Computed values

When the gas-phase dissociative ionization e⁻ + BMe2(SiMe3) → BMe(SiMe3)⁺ + CH3 + 2 e⁻ is calculated with r2SCAN-D4//ωB97X-D3(BJ) (remark: not checked against measurements), the thermochemical threshold at 0 K is 9.97 eV.